Simulation summary

[GGA-PBE] Ca2CoFeO6 (P2_1/c): net spin moment = 0.5 Bohr magnetons per atom